Calculated properties

amorphous InGaZnO₄ with a low mass density of 5.53 g cm⁻³, In atom (with a share of the trapped electrons; neighbours O at 2.07 and 2.21 Å; nearest metal Ga at 2.78 Å; 3.59 Å from the defect) at interstitial H (charge -1; as a hydroxyl; nearest metals In at 2.6 Å, Ga at 2.6 Å, Ga at 3.1 Å, In at 3.3 Å and Ga at 3.4 Å) / r2SCAN (remark: a learned potential made the glass; metals trap two of the electrons, and in HSE06 such forms are almost never as stable as charge +1) / gain of s electrons in the atom's sphere (relative to the same atom without the defect): 0.29